Computed values

In the lab, In2Te3 (F-43m) shows a formation enthalpy of -47 kcal/mol, or -0.408 eV/atom (298 K). We ran LDA on tetragonal indium(III) telluride (space group I4₁md, no. 109) (remark: doubtful: it includes the strain energy of another functional's geometry) and found that its formation energy from the elements is -0.20 eV/atom.

When tetragonal In1 Ni1 Pt2 (space group P4/mmm, no. 123) is calculated with HSE06, the volume per atom is 15.3 A^3/atom.

We ran r2SCAN on hexagonal Ni2 Sc1 Si1 (space group P6₃/mmc, no. 194) and found that its volume per atom is 13.6 A^3/atom.

When triclinic F10 Hg1 In2 Mg1 (space group P-1, no. 2) is calculated with HSE06, the calculated E_gap is 4.49 eV.

When CsCl-type RuSi (space group Pm-3m) is calculated with PET-OMAD-S (machine-learned potential), the VRH Poisson's ratio is 0.302, the vL (polycrystal) is 6.784 km/s, the transverse acoustic velocity vT in polycrystalline form is 3.610 km/s and the θD from the mean sound velocity is 520.1 K.

We ran HSE06 on orthorhombic OsB2 (space group Pmmn) (+1% biaxial strain in the (001) plane) and found that its DOS near EF (about ±0.2 eV) is 0.133 states/eV per atom, its E(ε) − E(0) is 4.063 meV atom⁻¹ and its direction-averaged in-plane stress σip (positive for tension) is 7.031 GPa.

We ran HSE06 on tetragonal Cu1 N1 Pd1 Sr2 (space group P4/mmm, no. 123) (remark: without LO-TO splitting) and found that its highest-frequency Γ mode without LO–TO splitting is 609 cm^-1.

When orthorhombic Cu1 Pd1 Rh1 Zr1 (space group Pmmm, no. 47) is calculated with r²SCAN+D3(BJ)-ATM, the formation energy from the elements is -0.66 eV/atom.

When orthorhombic Al3 Ga1 N3 P1 (space group Amm2, no. 38) is calculated with PBEsol, the formation energy from the elements is -0.85 eV/atom.

We ran HISS on tetragonal Pt2 Y1 Zn1 (space group P4/mmm, no. 123) and found that its calculated E_gap is 0.00 eV.

We ran MACE-MPA-0 (machine-learned potential) on monoclinic Ge1 Si5 (space group C2/m, no. 12) and found that its formation energy from the elements is 0.01 eV/atom.

When trigonal C1 Hf1 Nb1 (space group P3m1, no. 156) is calculated with PBEsol (remark: without LO-TO splitting), the highest-frequency Γ mode without LO–TO splitting is 600 cm^-1.

We ran HSE12s on hexagonal Ag1 Au1 (space group P-6m2, no. 187) and found that its DOS near EF (about ±0.2 eV) is 0.203 states/eV per atom and its mean Fermi velocity ⟨vF⟩ is 14.40 10⁵ m/s.

We ran r2SCAN on tetragonal H4 Mg2 Pd1 (space group I4/mmm, no. 139) and found that its volume per atom is 9.0 A^3/atom.

We ran r2SCAN on LaPtCu4 (space group P-6m2) and found that its bulk resistivity at room temperature is 19.7 μΩ-cm.

When Pb3SnSeTe3 (space group P4/mmm) is calculated with HSE06, the calculated E_gap is 0.16 eV.

When rhombohedral Au1 Mg4 Pd2 Rh1 (space group R-3m, no. 166) (uniaxial strain ε = -2% along [0001]) is calculated with r2SCAN, the volume per atom is 15.6 A^3/atom.

We ran PBEsol on W4TaN5 (space group P-6m2) and found that its frequency of the lowest Γ-point optical mode (negative values denote imaginary frequencies) is 58.76 cm^-1, its phonon-limited basal-plane resistivity at 300 K is 40.20 μΩ-cm, its c-axis electron-phonon resistivity at 300 K is 58.06 μΩ-cm, its λep is 1.534 and its mean free path of electrons at 300 K is 1.973 nm.

We ran r2SCAN on tetragonal Ag1 Li1 O4 S1 (space group I-4, no. 82) and found that its frequency of the lowest Γ-point optical mode (negative values denote imaginary frequencies) is 83.47 cm^-1, its ε∞ (isotropic average) is 2.508, its static refractive index n(0) averaged over directions is 1.584 and its extraordinary minus ordinary refractive index is 0.012.

We ran HSE06 on tetragonal Cu1 La3 (space group P4/mmm, no. 123) and found that its calculated E_gap is 0.00 eV.

We ran HSE12s on cubic Rh1 Ti3 (space group Fm-3m, no. 225) (remark: not the ground state; without LO-TO splitting) and found that its highest-frequency Γ mode without LO–TO splitting is 260 cm^-1.

When rhombohedral Ca1 Cd1 H1 P1 (space group R-3m, no. 166) (lattice fixed to that of CaZnPH) is calculated with r2SCAN (remark: without LO-TO splitting), the highest-frequency Γ mode without LO–TO splitting is 1260 cm^-1.

When orthorhombic Cd1 Cs1 Li1 Se1 Te1 (space group C222₁, no. 20) is calculated with PBEsol, the vL (polycrystal) is 2.678 km/s, the transverse acoustic velocity vT in polycrystalline form is 1.474 km/s and the θD from the mean sound velocity is 156.9 K.

We ran LDA on cubic barium aluminum niobate (space group Fm-3m, no. 225) and found that its ε∞ (isotropic average) is 4.926, its static refractive index n(0) averaged over directions is 2.219 and its extraordinary minus ordinary refractive index is 0.000.